BaHfN₂(001) covered by δ-NbN(100); r²SCAN+rVV10; shortest distance across 2.83 Å; interface dipole 1.39 eV